Simulation summary

crystal  space group  system  functional  remark  largest local spin magnetic moment μ_spin [μ_B]
AgCs4I3  #65  silver-site zinc, substituted fraction x = 1/4  DFT (PBEsol)  doubtful: two programs disagree under PBEsol  0.312
ZnReF6  R-3  -  DFT-LDA  -  2.302
BaMg2MnSe4  #63  -  rMS-RPBEl  -  4.246
hexagonal K3Bi  P63/mmc  Sn substituting for Bi, 1 in 6  r2SCAN meta-GGA  doubtful  0.516
La3LuO9Y2  #156  oxygen-site nitrogen (next to 2 La, 1 Lu and 1 Y), with 11.1% nitrogen  DFT-LDA  doubtful: differences from other cells or methods may come from unequal k-meshes, smearings or other settings  0.264
Al2Cl8V  #15  -  r2SCAN+rVV10  -  2.605
BeH2O2  P212121  P substituting for O (site 2 of 2), 1 in 16  HSE06 hybrid DFT  doubtful: the result may have an error that comes from the set-up or the analysis  0.115
BaFe2H6 (10-11)  #191  6.2 Å thick layer  r2SCAN meta-GGA  -  2.698